Formula, Space group, Case, Theory, Remark, Result
unsupported 6-cation-layer HfO2 (001) slab cleaved from the monoclinic P21/c phase, -, with 1 NH in place of 1 O per face in a 26 Å² surface unit cell, r2SCAN+rVV10, not checked against measurements, "γ_surf (mean of both faces, relative to the crystal and free NH3 and H2O at 0 K) 2.7 J/m2; energy measured from bulk monoclinic (P21/c) and reservoirs of free NH3 and H2O at 0 K 731.0 meV per cation; reaction energy ΔE per replacement of O with NH on the pristine film, consuming NH3 and releasing H2O (negative if favourable) 1.040 eV"
unsupported (100) nanosheet comprising 6 cationic layers of antipolar Pbca-ZrO2, -, "Miller indices referred to a 10.1 × 5.3 × 5.1 Å cell, 1 HF adsorbed per 27 Å² surface cell on each side", one-shot HSE06 on r2SCAN+rVV10 orbitals and geometries, not checked against measurements, "γ_surf (mean of both faces, relative to the crystal and free HF at 0 K) 0.5 J/m2; energy above the monoclinic bulk (space group P21/c), with HF referenced to the free molecule at 0 K 181.8 meV per cation; bulk energy of the parent phase with respect to monoclinic P21/c bulk 54.5 meV per cation; integral adsorption energy per HF, starting from the uncovered film (negative for exothermic uptake) -2.167 eV"
a free-standing (201) film of 8 cation layers cut from antipolar orthorhombic (Pbca) Hf0.5Zr0.5O2, -, "indexed on a 10.0 × 5.2 × 5.1 Å cell, Hf and Zr in alternate planes, bare", one-shot HSE06 on r2SCAN+rVV10 orbitals and geometries, not checked against measurements, γ_surf (mean of both faces) 1.5 J/m2; ΔE_tot w.r.t. the bulk P21/c phase 497.0 meV per cation; bulk energy of the parent phase with respect to monoclinic P21/c bulk 54.8 meV per cation
"wurtzite AlN (0001) slab model (space group P63mc, 2 cation layers, no substrate)", -, "2×2 supercell, 3 F⁻ adsorbed on the positive surface and as many H⁺ on the negative surface per 33 Å² cell", HSE06 on r2SCAN+rVV10 geometries, not checked against measurements, "γ_surf (mean of both faces, relative to the crystal and free HF at 0 K) -0.1 J/m2; energy with respect to bulk wurtzite (P63mc) and gas-phase HF at 0 K -45.6 meV per cation"
"wurtzite ZnO (0001) slab model (space group P63mc, 2 cation layers, no substrate)", -, "2×2 supercell, 2 F⁻ adsorbed on the positive surface and as many H⁺ on the negative surface per 36 Å² cell", r2SCAN on r2SCAN+rVV10 geometries, not checked against measurements, "γ_surf (mean of both faces, relative to the crystal and free HF at 0 K) 0.3 J/m2; energy with respect to bulk wurtzite (P63mc) and gas-phase HF at 0 K 164.7 meV per cation"
"a free-standing (01-12) film of 8 cation layers cut from α (corundum, R-3c) Al2O3", -, "indexed on a 4.8 × 4.8 × 13.0 Å cell, at -2% biaxial strain, bare", one-shot HSE06 on r2SCAN+rVV10 orbitals and geometries, not checked against measurements, "γ_surf (mean of both faces, relative to the equally strained crystal) 1.8 J/m2; energy relative to the bulk α (corundum, R-3c) phase without strain 366.2 meV per cation; energy of the equally strained crystal that it was cut from relative to the bulk α (corundum, R-3c) phase without strain 29.3 meV per cation"
a free-standing (100) film of 6 cation layers cut from β (C2/m) Ga2O3, -, "indexed on a 12.2 × 3.0 × 5.8 Å cell, 2×1 cell, with 4 H2O taken up on each face per 35 Å² cell", PBEsol on r2SCAN+rVV10 geometries, the same calculation in r2SCAN+rVV10 missed its lab check, "γ_surf (mean of both faces, relative to the crystal and free H2O at 0 K) -0.7 J/m2; integral adsorption energy per H2O, starting from the uncovered film (negative for exothermic uptake) -0.725 eV"
ZrSi2(110), "Cmcm, no. 63", "outer planes as cut: Zr/Zr/Si/Si at depths of 0.0/0.8/1.3/2.0 Å, axes: 3.7 × 14.8 × 3.7 Å", r2SCAN+rVV10//rev-vdW-DF2, not checked against measurements, γ_surf (at mid-range chemical potentials) 3.0 J/m2
a free-standing (110) film of 10 cation layers cut from rock salt (Fm-3m) GaN, -, bare, r2SCAN+rVV10, not checked against measurements; it may have no barrier to the lower form; only metastable, γ_surf (mean of both faces) 2.4 J/m2; formation energy E_f with respect to bulk wurtzite (P63mc) 1238.7 meV per cation; excess energy over the most stable geometry identified for the same slab 79 meV per cation; vacuum-level difference ΔE_vac between the two sides (absolute value) 0.00 eV